Simulation summary

crystal	space group	method	result
LaYZnAl	Imm2	HISS+SOC	calculated band gap 0.00 eV
YCuGe	P6_3mc	HSE06	bulk modulus 85 GPa
GaAl6BN8	P-4m2	M06-HF	calculated band gap 9.97 eV
MnCuSe2	P-4m2	HSE06	calculated band gap 0.00 eV
Zn2SbBr	I-42d	PBEsol	lowest optical phonon at the zone centre (negative if imaginary) 32.68 cm⁻¹
La3CuGe3	Imm2	PBEsol	density of states within about 0.2 eV of the Fermi level 0.815 states/eV per atom
RuB	Immm	LDA	density of states within about 0.2 eV of the Fermi level 0.310 states/eV per atom; mean Fermi velocity 6.149 10⁵ m/s
NbTi3C4	Pmmm	SCAN	density of states within about 0.2 eV of the Fermi level 0.226 states/eV per atom